Calculated properties

[r2SCAN-D4//PBE0-D3(BJ)] gas-phase reaction InMe3(NH2Me) → InMe3 + MeNH2 (remark: this method missed its lab check): ΔH_diss(298 K) of the bond = 72.7 kJ/mol
[r2SCAN-D4//PBE0-D3(BJ)] gas-phase reaction RhBr → Rh + Br (remark: not checked against measurements; spin-orbit coupling is treated only roughly; a ground state's spin is unsure; the program warned about an electronic state): ΔH_diss(298 K) of the bond = 345.4 kJ/mol
[PBE0-D3(BJ)] the gas-phase reaction Ti(tBu)(OMe)3 → Ti(OMe)3 + tBu: ΔH_diss(298 K) of the bond = 189.7 kJ/mol, molar reaction entropy Δ_rS_m at 298 K and 1 bar = 230 J/(mol K)
[r2SCAN-D4//PBE0-D3(BJ)] gas-phase reaction PdCl → Pd + Cl (remark: not checked against measurements): ΔH_diss(298 K) of the bond = 314.3 kJ/mol
[ωB97M(2)//PBE0-D3(BJ)] gas-phase reaction Co(CO)3(NO) → Co(CO)2(NO) + CO (remark: this method missed its lab check; the functionals disagree widely; far from the other functionals): ΔH_diss(298 K) of the bond = 267.0 kJ/mol
[ωB97M(2)//PBE0-D3(BJ)] gas-phase reaction SnH2Cl2 → SnH2Cl + Cl: ΔH_diss(298 K) of the bond = 383.0 kJ/mol
[PBE0-D3(BJ)] gas-phase reaction GeCl3(OEt) → GeCl2(OEt) + Cl: ΔH_diss(298 K) of the bond = 371.8 kJ/mol, molar reaction entropy Δ_rS_m at 298 K and 1 bar = 146 J/(mol K)
[r2SCAN-D4//PBE0-D3(BJ)] gas-phase reaction ReCp(CO)2(NMe3) → ReCp(CO)(NMe3) + CO (remark: not checked against measurements): ΔH_diss(298 K) of the bond = 299.7 kJ/mol